## HF$_2$⁻ attack on the germanium model cluster GeH(GeH$_3$)$_2$-H in water with cleavage of the Ge–H bond, 4 extra explicit H2O, [etchant] = 1 M, direct route, no adduct
ωB97M-V/C-PCM//B3LYP-D4 results
remark: this method missed its lab check
relative Gibbs energy of the pre-reactive complex (25 °C, separated reactants as zero): 40.7 kJ mol⁻¹
free energy change at 25 °C from the separate reactants to the transition state for Ge-F bond making, Ge-H bond breaking and H transfer: 143.0 kJ mol⁻¹
relative Gibbs energy of the post-reaction complex (25 °C, separated reactants as zero): 23.2 kJ mol⁻¹